Computed values

ThSi2-type YSi2 [I41/amd], (110) surface, 5.5 Å film; DFT (r2SCAN); density of states within about 0.2 eV of the Fermi level 0.397 states/eV per atom
YNi2In [R-3m]; DFT (r2SCAN); density of states within about 0.2 eV of the Fermi level 0.616 states/eV per atom; mean Fermi velocity 4.958 10⁵ m/s
Ag4CoSc5 [P4/mmm]; r²SCAN+rVV10; density of states within about 0.2 eV of the Fermi level 0.696 states/eV per atom; spin polarisation near the Fermi level 5.29 %; largest spin moment on one atom 1.433 μB
BaLaP2Pd2 [P-3m1]; r²SCAN+SOC; density of states within about 0.2 eV of the Fermi level 0.246 states/eV per atom
(100)-oriented CaN6Y3Zr2 surface [C2/m], 7.1 Å film; HSE12s; density of states within about 0.2 eV of the Fermi level 0.151 states/eV per atom
MnTaTi, (110)-oriented slab, about 11 Å thick; DFT-LDA; density of states within about 0.2 eV of the Fermi level 0.833 states/eV per atom
(110)-oriented Al5Co4V surface [P4/mmm], 5.9 Å film; DFT (PBEsol) (remark: doubtful); density of states within about 0.2 eV of the Fermi level 0.785 states/eV per atom; spin polarisation near the Fermi level 0.10 %; largest spin moment on one atom 1.230 μB
(101)-oriented FePdPt4 surface [P4/mmm], 10.6 Å film; DFT (PBEsol); density of states within about 0.2 eV of the Fermi level 1.299 states/eV per atom; spin polarisation near the Fermi level 4.30 %; largest spin moment on one atom 3.133 μB